Simulation summary

Compound & Space group & Functional & Magnetization M [μ_B/atom] \\
\hline
PbZrO₃ & Pnma, no. 62 & r2SCAN+rVV10 & 0.00 \\